Calculated properties

| formula | symmetry | functional | isochoric specific heat capacity (298 K) [J/(g K)] |
|---|---|---|---|
| C7H7CaNO6 | C2/c | r²SCAN+rVV10 | 1.03 |
| Sr2GeO4 | Pna21 | r2SCAN meta-GGA | 0.449 |
| α-SnF2 | C2/c | r2SCAN meta-GGA | 0.436 |
| Na6ZnS4 | P63mc | r2SCAN meta-GGA | 0.775 |